Simulation summary

DFT (LDA) run on Ag11CuSn3Sb (space group #25) finished: density of states within about 0.4 eV of the Fermi energy = 0.267 states/eV per atom
DFT-HSE06 run on Ba2AuCu (space group #38), (010) surface, 9.1 Å film finished: theoretical bandgap = 0.00 eV